Formula; Symmetry; Theory; Volume [Å³ per atom]
ordered Hg0.6Zn0.4Te; I-4m2, tetragonal; DFT-HSE06; 33